* La₅P₄S (110) surface (space group I4/mmm), 11.9 Å film: SevenNet-0 (machine-learned potential) E_surf 0.6 J/m²
* MoPd₃ (11-20) surface (space group R-3m), 5.5 Å film: r2SCAN E_surf 1.9 J/m²
* PuCl3 (space group P63/m), (0001) surface, 8.3 Å film: LDA+U (remark: doubtful: it includes the strain energy of another functional's geometry) E_surf 0.4 J/m²
* Sc₅Co₄Pd (101) surface (space group P4/mmm), 9.1 Å film: HSE06 (remark: doubtful: it includes the strain energy of another functional's geometry) E_surf 2.2 J/m²